Within HSE06, the oxygen interstitial (O_i) in the vicinity of the Al2O3–4H-SiC(0001) interface (0.4 Å into the amorphous Al2O3 from interface 2, the C face, (000-1), of 4H-SiC against Al2O3, bonded to 1 C + 2 Si at charge +2, bonded to 1 Al + 1 C at charge -2) (remark: one site in one model; shallow levels aren't counted; includes a wider rearrangement of the stack; involves a charge that breaks a bond of the interface's own; its depth differs with its charge) is found to have a stable charge with the Fermi level at the VBM of 4H-SiC of 2 e and a stable charge with the Fermi level at the CBM of 4H-SiC of -2 e.

Within HSE06, silicon on the carbon site near the interface of SiO2 with the polar faces of 4H-SiC (model 3) (6.4 Å from the SiO2/4H-SiC(0001) interface (Si face, interface 1), on the SiC side, site bonded to 4 Si) (remark: one site in one model; shallow levels aren't counted) is found to have a stable charge with the Fermi level at the VBM of 4H-SiC of 1 e and a stable charge with the Fermi level at the CBM of 4H-SiC of 0.00 e.